First-principles data

* Ge2OF2 [C2/m]: DFT-LDA electron effective mass m* 1.41 m_0
* scandium aluminate [R3m]: HSE06 hybrid DFT calculated electronic band gap 5.9 eV
* ordered AlTe0.5Se0.5 [R3m]: DFT-LDA (remark: doubtful) electron effective mass m* 0.38 m_0
* HfZr2GeO8 [Imm2]: PBE+U calculated electronic band gap 2.0 eV
* SnSi7C8 [P3m1]: GFN1-xTB (tight binding) electron effective mass m* 0.85 m_0
* NbTaRuCo5 [Pmm2], 7.5 GPa: PET-MAD-S 1.6 (machine-learned potential) average volume per atom 12 Å3/atom
* ordered Ge0.5Si0.5O2 [C2], under biaxial strain of +1.5% in the (001) plane: DFT (PBEsol) average volume per atom 16 Å3/atom
* Li4AgF5 [C2/m], under biaxial strain of +1.5% in the (001) plane: DFT (PBEsol) a-axis lattice constant 9.703 Å, cell parameter along the b axis 2.876 Å, c 7.926 Å, theoretical density 3.879 g/cm3, average nearest-neighbor distance ⟨dNN⟩ 2.008 Å, minimum first-shell coordination distance d_min of Li 1.923 Å